formula	space group	theory	result
monoclinic Na2Mn2(C2O4)3·2H2O	#14	r²SCAN+U+rVV10	average Bader volume per Na atom 8.4 Å3; average Bader volume per Mn atom 10.4 Å3; average Bader volume per H atom 1.7 Å3; average Bader volume per C atom 5.2 Å3; average Bader volume per O atom 16.8 Å3
orthorhombic Ba3TaP4	#62	r²SCAN+rVV10	average Bader volume per Ba atom 27.9 Å3; average Bader volume per Ta atom 17.4 Å3; average Bader volume per P atom 32.4 Å3
half-Heusler LiAuSb	-	r2SCAN meta-GGA	average Bader volume per Li atom 3.8 Å3; average Bader volume per Au atom 30.4 Å3; average Bader volume per Sb atom 30.6 Å3
CuInGa3	P21/m	r2SCAN meta-GGA	average Bader volume per Cu atom 14.6 Å3; average Bader volume per In atom 22.0 Å3; average Bader volume per Ga atom 17.4 Å3
monoclinic SbP2O6F	#15	r2SCAN meta-GGA	average Bader volume per Sb atom 19.5 Å3; average Bader volume per P atom 2.9 Å3; average Bader volume per O atom 16.6 Å3; average Bader volume per F atom 16.5 Å3
Ba2Rh4InSn3	P-4m2	r2SCAN meta-GGA	average Bader volume per Ba atom 25.2 Å3; average Bader volume per Rh atom 23.6 Å3; average Bader volume per In atom 20.6 Å3; average Bader volume per Sn atom 22.5 Å3
orthorhombic CuCNH2S2	#19	r2SCAN meta-GGA	average Bader volume per Cu atom 13.9 Å3; average Bader volume per C atom 8.4 Å3; average Bader volume per N atom 15.0 Å3; average Bader volume per H atom 3.2 Å3; average Bader volume per S atom 24.6 Å3
Cs2AgVBr6	Fm-3m	r²SCAN+U+rVV10	average Bader volume per Cs atom 36.9 Å3; average Bader volume per Ag atom 19.0 Å3; average Bader volume per V atom 10.4 Å3; average Bader volume per Br atom 34.5 Å3
antiperovskite Y3InC	-	r2SCAN meta-GGA	average Bader volume per Y atom 17.4 Å3; average Bader volume per In atom 47.1 Å3; average Bader volume per C atom 19.9 Å3
CaTi2IrO8	Cmmm	r2SCAN meta-GGA	average Bader volume per Ca atom 10.6 Å3; average Bader volume per Ti atom 7.2 Å3; average Bader volume per Ir atom 10.5 Å3; average Bader volume per O atom 12.7 Å3
monoclinic Na3U2PuN6	#12	r2SCAN meta-GGA	average Bader volume per Na atom 9.1 Å3; average Bader volume per U atom 16.5 Å3; average Bader volume per Pu atom 17.5 Å3; average Bader volume per N atom 17.0 Å3
monoclinic RhTeS	#14	r2SCAN meta-GGA	average Bader volume per Rh atom 16.2 Å3; average Bader volume per Te atom 24.6 Å3; average Bader volume per S atom 19.3 Å3
ScOsGe	P-62m	r2SCAN meta-GGA	average Bader volume per Sc atom 9.9 Å3; average Bader volume per Os atom 21.5 Å3; average Bader volume per Ge atom 16.8 Å3
Ni3InSnSe2	R-3m	r2SCAN meta-GGA	average Bader volume per Ni atom 12.6 Å3; average Bader volume per In atom 18.9 Å3; average Bader volume per Sn atom 20.0 Å3; average Bader volume per Se atom 21.5 Å3
tetragonal LaRhPtSb2	#129	r2SCAN meta-GGA	average Bader volume per La atom 22.8 Å3; average Bader volume per Pt atom 24.9 Å3; average Bader volume per Rh atom 20.8 Å3; average Bader volume per Sb atom 22.0 Å3
tetragonal Ca2FeZnN	#123	r2SCAN meta-GGA	average Bader volume per Ca atom 13.7 Å3; average Bader volume per Fe atom 19.3 Å3; average Bader volume per Zn atom 31.0 Å3; average Bader volume per N atom 14.7 Å3
cubic Cs2NaAsBr6	#225	r²SCAN+rVV10	average Bader volume per Cs atom 39.0 Å3; average Bader volume per Na atom 9.0 Å3; average Bader volume per As atom 15.4 Å3; average Bader volume per Br atom 38.2 Å3
rhombohedral AgBi(SO4)2	#148	r2SCAN meta-GGA	average Bader volume per Ag atom 18.9 Å3; average Bader volume per Bi atom 17.5 Å3; average Bader volume per S atom 3.5 Å3; average Bader volume per O atom 14.0 Å3
orthorhombic K2SrInAs2	#26	r²SCAN+rVV10	average Bader volume per K atom 23.1 Å3; average Bader volume per Sr atom 21.0 Å3; average Bader volume per In atom 29.6 Å3; average Bader volume per As atom 42.2 Å3
CrRh2Pd	R-3m	r2SCAN meta-GGA	average Bader volume per Cr atom 10.2 Å3; average Bader volume per Rh atom 15.2 Å3; average Bader volume per Pd atom 14.8 Å3
tetragonal MnNiPtZn	#119	r2SCAN meta-GGA	average Bader volume per Mn atom 10.3 Å3; average Bader volume per Ni atom 12.2 Å3; average Bader volume per Pt atom 19.4 Å3; average Bader volume per Zn atom 11.0 Å3
orthorhombic Zr2Rh	#63	r2SCAN meta-GGA	average Bader volume per Zr atom 16.8 Å3; average Bader volume per Rh atom 24.0 Å3
tetragonal ScFePd6	#123	r2SCAN meta-GGA	average Bader volume per Sc atom 9.8 Å3; average Bader volume per Fe atom 10.9 Å3; average Bader volume per Pd atom 16.6 Å3
Fr2AgMoCl6	Fm-3m	r²SCAN+U+rVV10	average Bader volume per Fr atom 39.0 Å3; average Bader volume per Ag atom 18.6 Å3; average Bader volume per Mo atom 14.1 Å3; average Bader volume per Cl atom 28.3 Å3
triclinic C15H14N2OS2	#2	r²SCAN+rVV10	average Bader volume per C atom 10.5 Å3; average Bader volume per H atom 5.9 Å3; average Bader volume per O atom 17.4 Å3; average Bader volume per N atom 13.0 Å3; average Bader volume per S atom 28.6 Å3
cubic LaPt4Au	#216	r2SCAN meta-GGA	average Bader volume per La atom 18.2 Å3; average Bader volume per Pt atom 18.1 Å3; average Bader volume per Au atom 20.6 Å3
Ta7Se12	C2/m	r²SCAN+rVV10	average Bader volume per Ta atom 14.3 Å3; average Bader volume per Se atom 25.0 Å3
cubic CaLaCuZn	#216	r2SCAN meta-GGA	average Bader volume per Ca atom 14.8 Å3; average Bader volume per La atom 25.4 Å3; average Bader volume per Cu atom 27.9 Å3; average Bader volume per Zn atom 28.7 Å3
tetragonal NiPdCu2	#123	r2SCAN meta-GGA	average Bader volume per Ni atom 11.2 Å3; average Bader volume per Pd atom 15.4 Å3; average Bader volume per Cu atom 10.9 Å3
tetragonal OsBe3	#139	r2SCAN meta-GGA	average Bader volume per Os atom 31.7 Å3; average Bader volume per Be atom 2.1 Å3
orthorhombic ordered SnSe1.5S0.5	#31	r²SCAN+rVV10	average Bader volume per Sn atom 16.1 Å3; average Bader volume per Se atom 30.9 Å3; average Bader volume per S atom 28.7 Å3
tetragonal BaCaAg	#107	r2SCAN meta-GGA	average Bader volume per Ba atom 36.5 Å3; average Bader volume per Ca atom 29.7 Å3; average Bader volume per Ag atom 43.9 Å3